Computed values

Q: What does LDA give for the (010) surface plane of AlAsGaSb [Pmm2, No. 25] (film 10.5 angstroms in thickness)?
A: The VBM depth below vacuum is 4.92 eV.

Q: What does r²SCAN give for neutral cobalt on the chromium site (Co_Cr) in Co₇Cr [Fm3̄m, No. 225] (32-atom host supercell)?
A: The density of electronic states g(E) within roughly 0.4 eV on either side of the Fermi level is 0.856 states/eV per atom, the spin polarization near the Fermi level is -26.81 %, the total spin magnetic moment of the cell is 53.85 Bohr magnetons and the largest atomic spin magnetic moment is 1.907 Bohr magnetons.

Task: estimate the r²SCAN result for a neutral N vacancy (site 6 of 8) in Ti3Mo4RuN8 [Cm] (32-atom cell).
Answer: mean radial shift ⟨Δr⟩ of the defect's first neighbours (negative if inward) -0.024 Å and largest displacement magnitude among host-lattice atoms 0.071 Å

Q: What does MACE-MPA-0 (machine-learned potential) give for CrGaTa₃V₃ [R3, No. 146]?
A: The bulk elastic modulus is 151 GPa.

Q: What does HISS give for scandium substituting for tantalum (Sc_Ta) in TaW₃ [P4/mmm, No. 123] (1/8 substitution)?
A: The density of electronic states g(E) within roughly 0.4 eV on either side of the Fermi level is 0.407 states/eV per atom.

Q: What does SevenNet-l3i5+D3(BJ) (machine-learned potential) give for a neutral In vacancy (site 2 of 2) in YScInN3 [C2] (48-atom cell, from the pure elements)?
A: The formation energy E_f is 2.40 eV.

Task: estimate the HSE06 result for CoCrP2 [P21/m].
Answer: bulk elastic modulus 223 GPa

Task: estimate the HLE16 result for Ba₂CuLiP₂ [P6̄m2, No. 187].
Answer: hole conductivity effective mass (directional harmonic mean) 0.321 m0

Task: estimate the PBEsol result for AgAu₆CdMn [Cm, No. 8].
Answer: net magnetic moment μ 0.46 μB/atom

Task: estimate the PBEsol+D3(BJ) result for the (11-20) surface of Al2BP2As [P3m1] (3.7 Å film) (remark: doubtful: it includes the strain energy of another functional's geometry).
Answer: γ_surf 1.00 J/m^2

Task: estimate the optB88-vdW result for TeTi₃ [Pm3̄n, No. 223].
Answer: computed electronic band gap 0.00 eV

Q: What does HSE06 give for CaO₈Sn₂Sr₃ [Amm2, No. 38] (remark: doubtful: the cell and its end members may not have kept one structure)?
A: The energy relative to the composition-weighted average of Sr₂SnO₄ and Ca₂SnO₄ in their I4/mmm forms is 6.751 meV atom⁻¹.